Relaxed structures from a DFT study of RhH(PF3)4 adsorbed on Rh(111) precovered with 7.6 H per nm²

They can include metastable forms and reference structures, such as a clean host or a free molecule. Learned potentials proposed many of the starting structures, and made any amorphous part.

A slab (F12H13P4Rh101), relaxed in rev-vdW-DF2 with the first 50 atoms held:
130
Lattice="13.4753 0 0 -6.7377 11.67 0 0 0 27.5" pbc="T T F"
Rh 0 1.556 6
Rh 2.695 1.556 6
Rh 5.39 1.556 6
Rh 8.085 1.556 6
Rh 10.78 1.556 6
Rh -1.347 3.89 6
Rh 1.348 3.89 6
Rh 4.043 3.89 6
Rh 6.738 3.89 6
Rh 9.433 3.89 6
Rh -2.695 6.224 6
Rh 0 6.224 6
Rh 2.695 6.224 6
Rh 5.39 6.224 6
Rh 8.085 6.224 6
Rh -4.043 8.558 6
Rh -1.347 8.558 6
Rh 1.348 8.558 6
Rh 4.043 8.558 6
Rh 6.738 8.558 6
Rh -5.39 10.892 6
Rh -2.695 10.892 6
Rh 0 10.892 6
Rh 2.695 10.892 6
Rh 5.39 10.892 6
Rh 1.348 0.778 8.2
Rh 4.043 0.778 8.2
Rh 6.738 0.778 8.2
Rh 9.433 0.778 8.2
Rh 12.128 0.778 8.2
Rh 0 3.112 8.2
Rh 2.695 3.112 8.2
Rh 5.39 3.112 8.2
Rh 8.085 3.112 8.2
Rh 10.78 3.112 8.2
Rh -1.347 5.446 8.2
Rh 1.348 5.446 8.2
Rh 4.043 5.446 8.2
Rh 6.738 5.446 8.2
Rh 9.433 5.446 8.2
Rh -2.695 7.78 8.2
Rh 0 7.78 8.2
Rh 2.695 7.78 8.2
Rh 5.39 7.78 8.2
Rh 8.085 7.78 8.2
Rh -4.043 10.114 8.2
Rh -1.347 10.114 8.2
Rh 1.348 10.114 8.2
Rh 4.043 10.114 8.2
Rh 6.738 10.114 8.2
Rh 5.383 0 10.341
Rh 8.085 0 10.341
Rh 6.733 2.339 10.34
Rh 9.434 2.338 10.35
Rh -0.002 9.334 10.348
Rh 10.779 0.001 10.35
Rh -1.347 2.335 10.363
Rh 1.348 2.333 10.364
Rh 4.036 2.337 10.368
Rh -2.7 4.678 10.362
Rh -0.002 4.669 10.353
Rh 2.695 4.668 10.364
Rh 5.393 4.678 10.367
Rh 8.084 4.684 10.371
Rh -1.359 7.002 10.363
Rh 1.347 7.001 10.363
Rh 4.053 7.002 10.363
Rh 6.752 7.011 10.431
Rh 9.414 7.013 10.43
Rh -2.71 9.33 10.371
Rh 2.695 9.336 10.352
Rh 5.399 9.33 10.369
Rh 8.084 9.319 10.431
Rh -6.734 11.661 10.364
Rh -4.051 11.663 10.366
Rh 8.055 1.553 12.522
Rh 1.318 3.907 12.541
Rh 6.732 3.861 12.501
Rh 9.435 3.878 12.511
Rh -1.334 8.563 12.507
Rh 4.021 8.566 12.509
Rh -2.674 10.91 12.505
Rh -0.013 10.92 12.522
Rh 2.679 10.901 12.545
Rh 5.371 10.908 12.505
Rh 5.423 1.536 12.553
Rh -0.002 1.577 12.578
Rh 2.678 1.557 12.613
Rh 10.767 1.561 12.585
Rh -1.32 3.888 12.57
Rh 4.031 3.904 12.611
Rh -2.696 6.223 12.562
Rh 0.017 6.201 12.569
Rh 2.677 6.216 12.579
Rh 5.379 6.23 12.561
Rh 1.338 8.567 12.585
Rh -5.399 10.899 12.561
Rh 8.079 6.071 12.821
Rh -3.913 8.639 12.82
Rh 6.6 8.639 12.826
H 8.081 7.783 13.344
H 4.069 0.787 13.539
H 9.42 0.785 13.543
H 12.115 0.822 13.544
H 5.386 3.081 13.535
H 10.808 3.102 13.542
H 0.031 7.754 13.54
H 2.658 7.775 13.546
H 1.335 10.121 13.543
H 1.338 0.807 13.582
H 2.675 3.124 13.562
H -1.304 5.422 13.564
H 4.013 5.439 13.581
F 8.024 3.702 14.907
F -1.813 9.738 14.908
F 4.583 9.889 14.913
P 8.025 5.345 14.962
P -3.25 8.94 14.961
P 5.998 9.057 14.964
Rh 8.079 7.782 15.151
F -2.572 7.803 15.846
F 6.708 5.309 15.854
F 6.637 10.211 15.855
F 9.247 5.277 15.99
F 5.327 8.036 15.994
F -3.786 10.033 15.995
P 8.081 7.782 17.372
F 7.076 6.849 18.142
F -4.083 7.378 18.141
F 7.777 9.119 18.142

A slab (F12H13P4Rh101), relaxed in rev-vdW-DF2 with the first 50 atoms held:
130
Lattice="13.4753 0 0 -6.7377 11.67 0 0 0 27.5" pbc="T T F"
Rh 0 1.556 6
Rh 2.695 1.556 6
Rh 5.39 1.556 6
Rh 8.085 1.556 6
Rh 10.78 1.556 6
Rh -1.347 3.89 6
Rh 1.348 3.89 6
Rh 4.043 3.89 6
Rh 6.738 3.89 6
Rh 9.433 3.89 6
Rh -2.695 6.224 6
Rh 0 6.224 6
Rh 2.695 6.224 6
Rh 5.39 6.224 6
Rh 8.085 6.224 6
Rh -4.043 8.558 6
Rh -1.347 8.558 6
Rh 1.348 8.558 6
Rh 4.043 8.558 6
Rh 6.738 8.558 6
Rh -5.39 10.892 6
Rh -2.695 10.892 6
Rh 0 10.892 6
Rh 2.695 10.892 6
Rh 5.39 10.892 6
Rh 1.348 0.778 8.2
Rh 4.043 0.778 8.2
Rh 6.738 0.778 8.2
Rh 9.433 0.778 8.2
Rh 12.128 0.778 8.2
Rh 0 3.112 8.2
Rh 2.695 3.112 8.2
Rh 5.39 3.112 8.2
Rh 8.085 3.112 8.2
Rh 10.78 3.112 8.2
Rh -1.347 5.446 8.2
Rh 1.348 5.446 8.2
Rh 4.043 5.446 8.2
Rh 6.738 5.446 8.2
Rh 9.433 5.446 8.2
Rh -2.695 7.78 8.2
Rh 0 7.78 8.2
Rh 2.695 7.78 8.2
Rh 5.39 7.78 8.2
Rh 8.085 7.78 8.2
Rh -4.043 10.114 8.2
Rh -1.347 10.114 8.2
Rh 1.348 10.114 8.2
Rh 4.043 10.114 8.2
Rh 6.738 10.114 8.2
Rh 6.737 2.337 10.331
Rh 0.001 9.328 10.348
Rh -1.352 11.666 10.331
Rh 1.349 11.669 10.34
Rh 10.779 0.004 10.352
Rh -1.345 2.339 10.375
Rh 1.342 2.338 10.368
Rh 4.032 2.34 10.351
Rh 9.438 2.341 10.353
Rh -2.693 4.68 10.362
Rh 0 4.668 10.376
Rh 2.689 4.67 10.368
Rh 5.396 4.678 10.365
Rh 8.09 4.684 10.367
Rh -1.357 6.996 10.365
Rh 1.345 6.996 10.374
Rh 4.048 7.001 10.361
Rh 6.749 7.015 10.421
Rh 9.413 7.012 10.429
Rh -2.708 9.325 10.37
Rh 2.694 9.335 10.354
Rh 5.398 9.33 10.37
Rh 8.083 9.319 10.427
Rh -4.055 11.663 10.356
Rh 6.738 11.664 10.368
Rh 5.398 1.545 12.493
Rh 8.041 1.558 12.518
Rh 6.713 3.834 12.483
Rh 9.422 3.882 12.515
Rh -1.334 8.571 12.502
Rh 4.026 8.568 12.511
Rh -2.671 10.94 12.486
Rh -0.028 10.929 12.518
Rh 2.676 10.902 12.546
Rh 5.367 10.905 12.504
Rh 0.003 1.548 12.611
Rh 2.732 1.541 12.569
Rh 10.75 1.552 12.594
Rh -1.367 3.898 12.61
Rh 1.351 3.888 12.602
Rh 4.069 3.864 12.567
Rh -2.713 6.227 12.558
Rh -0.014 6.233 12.61
Rh 2.704 6.227 12.611
Rh 5.379 6.216 12.551
Rh 1.341 8.585 12.593
Rh -5.375 10.904 12.555
Rh 8.051 6.067 12.804
Rh 6.608 8.642 12.824
Rh -3.906 8.655 12.832
H 8.094 7.779 13.322
H 9.403 0.78 13.546
H 1.327 10.138 13.545
H 1.377 0.782 13.568
H 12.113 0.809 13.55
H -0.015 3.11 13.572
H 2.742 3.084 13.557
H 10.756 3.107 13.564
H -1.351 5.449 13.583
H 4.055 5.417 13.564
H 1.342 5.46 13.573
H 0.013 7.787 13.558
H 2.687 7.795 13.557
F 7.461 3.738 14.804
P 7.755 5.377 14.941
F -1.824 9.816 14.914
F 4.69 10.006 14.896
P -3.219 8.957 14.952
P 6.064 9.098 14.982
Rh 8.087 7.755 15.134
F 6.408 5.493 15.784
F -2.518 7.823 15.818
F 6.753 10.245 15.844
F 8.892 5.05 16.012
F 5.336 8.157 16.045
F -3.796 9.993 16.022
P 8.116 7.719 17.349
F 7.131 6.766 18.12
F -4.034 7.308 18.089
F 7.814 9.04 18.147

A slab (F12H13P4Rh101), relaxed in rev-vdW-DF2 with the first 50 atoms held:
130
Lattice="13.4753 0 0 -6.7377 11.67 0 0 0 27.5" pbc="T T F"
Rh 0 1.556 6
Rh 2.695 1.556 6
Rh 5.39 1.556 6
Rh 8.085 1.556 6
Rh 10.78 1.556 6
Rh -1.347 3.89 6
Rh 1.348 3.89 6
Rh 4.043 3.89 6
Rh 6.738 3.89 6
Rh 9.433 3.89 6
Rh -2.695 6.224 6
Rh 0 6.224 6
Rh 2.695 6.224 6
Rh 5.39 6.224 6
Rh 8.085 6.224 6
Rh -4.043 8.558 6
Rh -1.347 8.558 6
Rh 1.348 8.558 6
Rh 4.043 8.558 6
Rh 6.738 8.558 6
Rh -5.39 10.892 6
Rh -2.695 10.892 6
Rh 0 10.892 6
Rh 2.695 10.892 6
Rh 5.39 10.892 6
Rh 1.348 0.778 8.2
Rh 4.043 0.778 8.2
Rh 6.738 0.778 8.2
Rh 9.433 0.778 8.2
Rh 12.128 0.778 8.2
Rh 0 3.112 8.2
Rh 2.695 3.112 8.2
Rh 5.39 3.112 8.2
Rh 8.085 3.112 8.2
Rh 10.78 3.112 8.2
Rh -1.347 5.446 8.2
Rh 1.348 5.446 8.2
Rh 4.043 5.446 8.2
Rh 6.738 5.446 8.2
Rh 9.433 5.446 8.2
Rh -2.695 7.78 8.2
Rh 0 7.78 8.2
Rh 2.695 7.78 8.2
Rh 5.39 7.78 8.2
Rh 8.085 7.78 8.2
Rh -4.043 10.114 8.2
Rh -1.347 10.114 8.2
Rh 1.348 10.114 8.2
Rh 4.043 10.114 8.2
Rh 6.738 10.114 8.2
Rh 8.085 -0.001 10.346
Rh 1.342 2.338 10.35
Rh 4.04 2.335 10.349
Rh 6.737 2.332 10.342
Rh -1.35 11.665 10.348
Rh 10.776 0.003 10.352
Rh -1.349 2.34 10.368
Rh 9.434 2.339 10.354
Rh -2.694 4.68 10.361
Rh -0.003 4.671 10.371
Rh 2.692 4.671 10.359
Rh 5.399 4.675 10.366
Rh 8.091 4.683 10.37
Rh -1.357 7.001 10.366
Rh 1.345 6.998 10.372
Rh 4.05 7.001 10.36
Rh 6.75 7.013 10.423
Rh 9.412 7.011 10.432
Rh -2.708 9.328 10.373
Rh 0.001 9.334 10.35
Rh 2.694 9.335 10.354
Rh 5.398 9.329 10.368
Rh 8.086 9.316 10.427
Rh -4.05 11.66 10.355
Rh 6.736 11.661 10.359
Rh 2.675 1.574 12.539
Rh 5.378 1.584 12.549
Rh 8.071 1.57 12.546
Rh 4.04 3.862 12.54
Rh 6.71 3.853 12.487
Rh 9.426 3.884 12.518
Rh -1.334 8.574 12.503
Rh 4.029 8.564 12.509
Rh -5.386 10.928 12.541
Rh -2.701 10.916 12.512
Rh 2.695 10.892 12.546
Rh 5.385 10.914 12.501
Rh 0.04 1.542 12.565
Rh 10.762 1.554 12.588
Rh -1.361 3.896 12.615
Rh 1.373 3.864 12.561
Rh -2.708 6.221 12.559
Rh -0.015 6.227 12.61
Rh 2.702 6.21 12.607
Rh 5.377 6.214 12.556
Rh 1.347 8.578 12.589
Rh -0.019 10.9 12.55
Rh 8.054 6.073 12.809
Rh -3.912 8.639 12.84
Rh 6.609 8.646 12.833
H 8.086 7.78 13.343
H 4.029 0.818 13.531
H 6.706 0.811 13.537
H 12.146 0.809 13.527
H 0.023 3.088 13.55
H 2.69 7.782 13.549
H 9.437 0.781 13.552
H 10.765 3.103 13.566
H -1.343 5.443 13.589
H 1.35 5.439 13.557
H 4.034 5.407 13.564
H 0.029 7.775 13.553
H 1.34 10.114 13.554
F 7.439 3.754 14.804
P 7.738 5.391 14.948
F -1.748 9.639 14.942
F 4.688 10.037 14.902
P -3.196 8.877 14.959
P 6.052 9.12 14.978
Rh 8.07 7.759 15.153
F 6.386 5.507 15.785
F -2.567 7.689 15.813
F 6.76 10.259 15.838
F 8.868 5.054 16.023
F 5.323 8.18 16.041
F -3.721 9.937 16.032
P 8.086 7.734 17.368
F 7.067 6.815 18.137
F -4.082 7.289 18.12
F 7.817 9.069 18.155

A slab (F12H13P4Rh101), relaxed in rev-vdW-DF2 with the first 50 atoms held:
130
Lattice="13.4753 0 0 -6.7377 11.67 0 0 0 27.5" pbc="T T F"
Rh 0 1.556 6
Rh 2.695 1.556 6
Rh 5.39 1.556 6
Rh 8.085 1.556 6
Rh 10.78 1.556 6
Rh -1.347 3.89 6
Rh 1.348 3.89 6
Rh 4.043 3.89 6
Rh 6.738 3.89 6
Rh 9.433 3.89 6
Rh -2.695 6.224 6
Rh 0 6.224 6
Rh 2.695 6.224 6
Rh 5.39 6.224 6
Rh 8.085 6.224 6
Rh -4.043 8.558 6
Rh -1.347 8.558 6
Rh 1.348 8.558 6
Rh 4.043 8.558 6
Rh 6.738 8.558 6
Rh -5.39 10.892 6
Rh -2.695 10.892 6
Rh 0 10.892 6
Rh 2.695 10.892 6
Rh 5.39 10.892 6
Rh 1.348 0.778 8.2
Rh 4.043 0.778 8.2
Rh 6.738 0.778 8.2
Rh 9.433 0.778 8.2
Rh 12.128 0.778 8.2
Rh 0 3.112 8.2
Rh 2.695 3.112 8.2
Rh 5.39 3.112 8.2
Rh 8.085 3.112 8.2
Rh 10.78 3.112 8.2
Rh -1.347 5.446 8.2
Rh 1.348 5.446 8.2
Rh 4.043 5.446 8.2
Rh 6.738 5.446 8.2
Rh 9.433 5.446 8.2
Rh -2.695 7.78 8.2
Rh 0 7.78 8.2
Rh 2.695 7.78 8.2
Rh 5.39 7.78 8.2
Rh 8.085 7.78 8.2
Rh -4.043 10.114 8.2
Rh -1.347 10.114 8.2
Rh 1.348 10.114 8.2
Rh 4.043 10.114 8.2
Rh 6.738 10.114 8.2
Rh 10.782 0.003 10.342
Rh 6.735 2.334 10.339
Rh 9.435 2.342 10.344
Rh -1.351 11.665 10.349
Rh 1.347 11.668 10.339
Rh -1.343 2.339 10.37
Rh 1.344 2.335 10.362
Rh 4.037 2.333 10.351
Rh -2.693 4.681 10.361
Rh -0.002 4.669 10.372
Rh 2.69 4.67 10.361
Rh 5.397 4.675 10.366
Rh 8.089 4.685 10.369
Rh -1.356 7.001 10.367
Rh 1.345 6.997 10.373
Rh 4.049 7 10.36
Rh 6.749 7.014 10.422
Rh 9.413 7.012 10.431
Rh -2.708 9.33 10.373
Rh 0.001 9.333 10.35
Rh 2.696 9.332 10.353
Rh 5.4 9.329 10.369
Rh 8.086 9.318 10.43
Rh -6.734 11.662 10.367
Rh -4.051 11.661 10.362
Rh 5.388 1.585 12.548
Rh 8.097 1.559 12.515
Rh 4.038 3.864 12.541
Rh 6.707 3.852 12.487
Rh 9.422 3.87 12.515
Rh -1.33 8.577 12.502
Rh 4.026 8.562 12.51
Rh -2.685 10.908 12.515
Rh 2.695 10.923 12.521
Rh 5.356 10.912 12.502
Rh 10.728 1.537 12.556
Rh 0.007 1.556 12.604
Rh 2.702 1.585 12.574
Rh -1.367 3.896 12.614
Rh 1.368 3.878 12.565
Rh -2.709 6.219 12.556
Rh -0.016 6.229 12.613
Rh 2.701 6.213 12.609
Rh 5.378 6.214 12.555
Rh 1.352 8.583 12.591
Rh -5.385 10.898 12.561
Rh 0 10.909 12.55
Rh 8.056 6.067 12.808
Rh -3.908 8.633 12.831
Rh 6.603 8.647 12.826
H 8.081 7.78 13.328
H 4.059 0.822 13.541
H 6.734 0.811 13.529
H 12.099 0.813 13.529
H 1.349 10.133 13.549
H 1.351 0.806 13.569
H 0.002 3.105 13.562
H 10.746 3.086 13.553
H -1.354 5.443 13.588
H 1.35 5.446 13.565
H 4.038 5.409 13.563
H 0.032 7.78 13.552
H 2.691 7.783 13.554
F 7.42 3.749 14.802
P 7.726 5.386 14.945
F -1.74 9.606 14.937
F 4.696 10.051 14.898
P -3.195 8.854 14.958
P 6.057 9.126 14.976
Rh 8.065 7.757 15.14
F 6.371 5.51 15.775
F -2.57 7.657 15.802
F 6.772 10.267 15.827
F 8.848 5.047 16.026
F 5.326 8.199 16.049
F -3.703 9.914 16.039
P 8.081 7.731 17.356
F 7.091 6.782 18.125
F -4.073 7.328 18.109
F 7.772 9.058 18.142

A slab (F12H13P4Rh101), relaxed in rev-vdW-DF2 with the first 50 atoms held:
130
Lattice="13.4753 0 0 -6.7377 11.67 0 0 0 27.5" pbc="T T F"
Rh 0 1.556 6
Rh 2.695 1.556 6
Rh 5.39 1.556 6
Rh 8.085 1.556 6
Rh 10.78 1.556 6
Rh -1.347 3.89 6
Rh 1.348 3.89 6
Rh 4.043 3.89 6
Rh 6.738 3.89 6
Rh 9.433 3.89 6
Rh -2.695 6.224 6
Rh 0 6.224 6
Rh 2.695 6.224 6
Rh 5.39 6.224 6
Rh 8.085 6.224 6
Rh -4.043 8.558 6
Rh -1.347 8.558 6
Rh 1.348 8.558 6
Rh 4.043 8.558 6
Rh 6.738 8.558 6
Rh -5.39 10.892 6
Rh -2.695 10.892 6
Rh 0 10.892 6
Rh 2.695 10.892 6
Rh 5.39 10.892 6
Rh 1.348 0.778 8.2
Rh 4.043 0.778 8.2
Rh 6.738 0.778 8.2
Rh 9.433 0.778 8.2
Rh 12.128 0.778 8.2
Rh 0 3.112 8.2
Rh 2.695 3.112 8.2
Rh 5.39 3.112 8.2
Rh 8.085 3.112 8.2
Rh 10.78 3.112 8.2
Rh -1.347 5.446 8.2
Rh 1.348 5.446 8.2
Rh 4.043 5.446 8.2
Rh 6.738 5.446 8.2
Rh 9.433 5.446 8.2
Rh -2.695 7.78 8.2
Rh 0 7.78 8.2
Rh 2.695 7.78 8.2
Rh 5.39 7.78 8.2
Rh 8.085 7.78 8.2
Rh -4.043 10.114 8.2
Rh -1.347 10.114 8.2
Rh 1.348 10.114 8.2
Rh 4.043 10.114 8.2
Rh 6.738 10.114 8.2
Rh 2.693 0 10.367
Rh 5.391 0 10.367
Rh 8.086 -0.001 10.368
Rh -1.348 2.333 10.361
Rh 1.348 2.333 10.363
Rh 4.043 2.333 10.361
Rh 6.737 2.334 10.361
Rh 9.433 2.334 10.36
Rh -2.697 4.671 10.368
Rh -0.002 4.669 10.361
Rh 2.695 4.667 10.366
Rh 5.39 4.667 10.366
Rh 8.087 4.668 10.368
Rh -1.35 7.004 10.36
Rh 1.348 7.002 10.359
Rh 4.042 7 10.362
Rh 6.737 7 10.361
Rh 9.432 7.002 10.366
Rh -5.392 9.337 10.363
Rh -2.697 9.338 10.361
Rh 0 9.339 10.362
Rh 2.695 9.335 10.366
Rh 5.39 9.334 10.367
Rh 4.041 11.666 10.363
Rh 6.736 11.668 10.368
Rh 10.781 1.537 12.542
Rh -0.022 1.582 12.55
Rh 8.1 1.583 12.545
Rh -0.025 6.232 12.544
Rh 1.336 8.535 12.546
Rh 6.746 8.538 12.546
Rh -1.334 8.576 12.546
Rh 2.689 1.59 12.573
Rh 5.39 1.588 12.573
Rh -1.323 3.895 12.551
Rh 1.334 3.873 12.553
Rh 4.036 3.869 12.553
Rh 6.732 3.865 12.554
Rh 9.416 3.872 12.581
Rh -2.672 6.224 12.573
Rh 8.079 6.248 12.57
Rh 2.685 6.256 12.574
Rh 5.386 6.255 12.577
Rh 4.037 8.537 12.55
Rh -4.056 8.587 12.553
Rh -5.378 10.879 12.579
Rh -2.699 10.866 12.554
Rh -0.021 10.877 12.579
Rh 2.695 10.913 12.581
Rh 5.382 10.914 12.578
H 1.336 0.797 13.539
H 4.044 0.789 13.537
H 6.747 0.793 13.536
H 10.789 3.096 13.538
H 1.325 5.454 13.537
H 4.041 5.469 13.536
H 6.735 5.469 13.542
H 9.441 5.45 13.537
H -2.678 7.791 13.54
H 1.328 10.096 13.545
H 6.753 10.106 13.544
H 4.04 10.138 13.551
F 6.67 3.377 15.855
F 4.3 3.717 15.889
F 3.38 7.447 15.929
F 8.007 7.707 15.857
F 5.285 8.894 16.013
F 8.751 5.482 16.295
P 5.565 4.011 16.789
P 4.614 7.75 16.868
P 7.851 6.59 16.953
Rh 5.795 6.042 17.687
F 5.385 2.792 17.775
F 3.848 8.665 17.901
F 8.897 7.147 17.986
H 4.324 5.658 18.215
P 6.153 6.075 19.893
F 7.577 6.365 20.506
F 5.812 4.771 20.714
F 5.318 7.088 20.769
